Computed values

| Compound | Symmetry | System | Theory | Remark | Result |
|---|---|---|---|---|---|
| Mg3Pt4Zn | C2/m | - | SCAN+rVV10 | - | density of states within about 0.4 eV of the Fermi energy 0.230 states/eV per atom |
| RhCo2Ag | P3m1 | Ni replacing Co (next to 9 Co and 3 Rh), 1-in-18 replacement | r2SCAN+rVV10 | doubtful: it includes the strain energy of another functional's geometry | substitution energy 0.0 eV |
| Co11Pd3Ni2 | Pm | neutral Ni vacancy (next to 10 Co, 1 Ni and 1 Pd), 32-atom simulation cell | r2SCAN | - | average outward displacement of the defect's nearest neighbors -0.030 angstrom; maximum host-atom displacement 0.131 angstrom |
| MgVGe | P4/nmm | - | OFR2 | doubtful: it includes the strain energy of another functional's geometry | ΔEf -0.3 eV atom⁻¹ |
| Hf3ZrS2Se6 | Pm | atomically thin sheet, N = 2 layers | LDA | - | theoretical band gap 0.4 eV |
| MnFe2Al3 | P4/mmm | - | HSE06 | doubtful: it includes the strain energy of another functional's geometry | ΔEf 0.1 eV atom⁻¹ |
| 1T-HfS2 | P-3m1 | Cu replacing Hf, 1-in-9 replacement | rVV10 | doubtful | substitution energy 6.3 eV |
| Ag3TeS3F | R3m | - | PBEsol | - | median ħω of optical transitions 4.145 eV |
| Mo4Co3 | P6/mmm | - | PBEsol | - | ΔEf 0.0 eV atom⁻¹ |
| Ti2NbSi6 | C222 | (001) surface, 6.6 Å film | BEEF-vdW | doubtful: it includes the strain energy of another functional's geometry | E_surf 2.1 J/m2 |
| YZr4N4 | I4/m | - | PET-OMAD-S (machine-learned potential) | - | lowest zone-center optical phonon frequency (negative if imaginary) 187.0 1/cm |
| Ti2TaW2Mo4 | C2/m | (001) surface plane, film thickness 13.4 Å | r2SCAN+rVV10+SOC | doubtful: it includes the strain energy of another functional's geometry | E_surf 3.0 J/m2 |
| TaCuZn2 | P4/mmm | - | MACE-MPA-0 (machine-learned potential) | - | volume 14 Å³/atom |
| TaNbW2S8 | P-6m2 | neutral Ta vacancy, 48-atom simulation cell | r2SCAN | - | density of states within about 0.4 eV of the Fermi energy 0.318 states/eV per atom |
| GdCuCd | P-62m | (10-10) surface plane, film thickness 12.8 Å | PBEsol | - | net magnetization 2.5 μ_B/atom |
| PH4Br | P4/nmm | neutral H self-interstitial, 48-atom simulation cell | LDA+SOC | - | theoretical electronic gap between occupied and empty levels 0.842 eV |